First-principles data

According to r²SCAN, NaCu3Pd4O12 in Im-3 has a calculated energy band gap of 0.0 eV.